crystal, symmetry, functional, result
Ca3Ag2Ge4, C2/m, DFT-r2SCAN, electric field gradient V_zz at Ag 13.0 ×10²¹ V/m²; η of the EFG at Ag 0.35
SrCaSn(PO4)2, P21/m, DFT-r2SCAN, ⟨V_Bader⟩(Sr) 16.8 Å3; ⟨V_Bader⟩(Ca) 12.9 Å3; ⟨V_Bader⟩(Sn) 27.6 Å3; ⟨V_Bader⟩(P) 2.7 Å3; ⟨V_Bader⟩(O) 15.6 Å3
C₁₀H₈N₂O₄, P2₁, r2SCAN+rVV10, valence-band separation E_v1 − E_v2 0.00 eV
TlTcCl₄, P1̄, r2SCAN+rVV10, energy above the convex hull 65 meV/atom; atomization energy per atom 3.46 eV atom⁻¹; D_calc 4.66 g/cm^3; E_form (SOC) -1.049 eV atom⁻¹
CaSb₂, P2₁/m, r2SCAN+rVV10, electric field gradient V_zz at Ca 0.97 ×10²¹ V/m²; η of the EFG at Ca 0.16; size of the Ca NMR quadrupolar coupling C_Q 0.953 MHz; max. NQR freq. (Ca) 0.204 MHz
Tl₃FeCl₅, I422, r2SCAN+U+rVV10, m_e* (∥ ab) 18 m_e; electron effective mass along c 13 m_e
La3Mg3Ir2Au, P-62m, DFT-r2SCAN, DOS at E_F 0.68 per eV per atom
ZnSnF₆, P3̄1c, DFT-r2SCAN, bulk modulus divided by modulus of rigidity 1.32; longitudinal sound velocity 4.03 km s⁻¹; speed of sound (transverse waves) 2.48 km s⁻¹; mean acoustic wave velocity 2.73 km s⁻¹; Debye temperature T_D 347 K; κ_min 0.91 W/m·K
Mg₂Ga₂Sn, P4/mbm, DFT-r2SCAN, n(Ga 4s) per atom summed over filled states 1.4; centroid of the occupied Ga 4s PDOS (E_F = 0) -6.13 eV; n(Ga 4p) per atom summed over filled states 2.7; centroid of the occupied Ga 4p PDOS (E_F = 0) -3.27 eV; n(Sn 5s) per atom summed over filled states 1.7; centroid of the occupied Sn 5s PDOS (E_F = 0) -6.74 eV
Ca₄La₂As₃O₂, I4/mmm, DFT-r2SCAN, absorption cross section per unit volume of a small sphere in water from 400 to 700 nm 6.7 μm²/μm³; absorption cross section per unit volume of a small sphere in water from 700 to 1350 nm 3.0 μm²/μm³
AgCrTeO₆, Cc, DFT-r2SCAN, net magnetization 0.00 Bohr magnetons per atom
Ba₃Ac₂UAs₆, C2/m, r2SCAN+rVV10, n(Ba 5p) per atom summed over filled states 6.0; VBM-referenced center of mass of the occupied Ba 5p partial DOS -12.80 eV; n(Ac 6d) per atom summed over filled states 1.9; n(Ac 5f) per atom summed over filled states 0.4; VBM-referenced center of mass of the occupied Ac 5f partial DOS -2.22 eV; n(U 6d) per atom summed over filled states 2.9
C₈H₁₂Cl₄N₄Sn, P2₁/c, r2SCAN+rVV10, n(Sn 5s) per atom summed over filled states 1.1; VBM-referenced center of mass of the occupied Sn 5s partial DOS -6.87 eV; n(Sn 5p) per atom summed over filled states 1.3; VBM-referenced center of mass of the occupied Sn 5p partial DOS -3.19 eV; n(C 2p) per atom summed over filled states 2.8; VBM-referenced center of mass of the occupied C 2p partial DOS -4.75 eV
Mn5CuAl6, Cmmm, DFT-r2SCAN, N_3d(E_F) of Mn in states/(eV·Mn atom) 0.53; N_3d(E_F) of Cu in states/(eV·Cu atom) 0.099; N_3p(E_F) of Al in states/(eV·Al atom) 0.21
CaLaIrGe₂, C2/m, DFT-r2SCAN, NN Ir–Ge separation 2.47 Å; NN Ca–Ge separation 3.04 Å; NN La–Ge separation 3.16 Å
HgNiCoF₆, P3̄1c, r2SCAN+U, size of the Co NMR quadrupolar coupling C_Q 103 MHz; max. NQR freq. (Co) 22.0 MHz; electric field gradient V_zz at F -8.28 ×10²¹ V/m²; η of the EFG at F 0.55
Rb₄PbNp₃O₁₂, Im3̄m, r2SCAN+U, n(Np 6d) per atom summed over filled states 1.7; VBM-referenced center of mass of the occupied Np 6d partial DOS -3.25 eV; n(Np 5f) per atom summed over filled states 3.6; VBM-referenced center of mass of the occupied Np 5f partial DOS -1.63 eV; n(O 2p) per atom summed over filled states 4.6; VBM-referenced center of mass of the occupied O 2p partial DOS -2.26 eV
PdPtAgAl, P4mm, DFT-r2SCAN, stiffness matrix element C11 258 GPa; stiffness matrix element C12 107 GPa; stiffness matrix element C13 131 GPa; stiffness matrix element C33 202 GPa; stiffness matrix element C44 69.5 GPa; stiffness matrix element C66 48.0 GPa
Mg₅Rh₄Ga₂, P1̄, DFT-r2SCAN, DOS at E_F 0.25 per eV per atom
Fe₂RhPt₅, Pbam, DFT-r2SCAN, formation energy -0.28 eV atom⁻¹
Mg3Ni3MnO8, R-3m, r2SCAN+U, effective valence band density of states (300 K) 1.9e+20 cm⁻³; energy separation to the next valence band of the same spin 0.00 eV; splitting between the highest spin-up and highest spin-down valence states 0.45 eV
Ba5Al5Pb, P-6m2, DFT-r2SCAN, optical reflectivity R at 450 nm 49 %; optical reflectivity R at 550 nm 49 %; optical reflectivity R at 633 nm 52 %; optical reflectivity R at 650 nm 52 %
BaYPdSe3, P21/m, r2SCAN+rVV10, width of the photon-energy range with hyperbolic dispersion 0.35 eV; mean interband ε″ (800–2500 nm) 2.6
GaTi₄Se₈, F4̄3m, DFT-r2SCAN, largest sphere-integrated spin magnetic moment 0.55 Bohr magnetons; energy of the lowest competing magnetic order relative to the lowest altermagnetic order -36 meV per magnetic atom